Computed values

Y2HfN3 in C2/m, #12 by r²SCAN -> unit-cell edge length a 5.813 angstrom, lattice constant b 10.13 angstrom, lattice parameter c 3.339 angstrom, crystal density 8.218 g cm⁻³, mean nearest-neighbour distance 2.324 angstrom, mean interatomic distance between hafnium and its 6 nearest neighbouring atoms 2.308 angstrom
Y2HfP3 in P-3m1, #164 by PET-OMAD-S (machine-learned potential) -> lowest zone-centre optic mode frequency (negative when imaginary) 104.1 cm-1
InB3Sb2As2 in Amm2, #38 by SevenNet-0 (machine-learned potential) -> formation enthalpy 0.28 eV/atom
Ni3IrCo4 in C222 by r2SCAN+rVV10 -> net spin moment 1.30 μB/atom
TiWCoCu in Pmmm, #47 by GGA-PBEsol -> transverse acoustic velocity vT in polycrystalline form 2.642 km/s, elastic Debye temperature θD 376.1 K
MgPtSn in F-43m by PET-MAD-S 1.6 (machine-learned potential) -> bulk modulus K 87 GPa
In2Ga3BAs6 in Pmm2, #25 by HISS -> calculated band gap Eg 1.04 eV
LaI3 in Cmcm, #63 by r2SCAN+D3(BJ) -> formation enthalpy -2.06 eV/atom; vs expt.: formation enthalpy = -656.9 kJ/mol (298 K)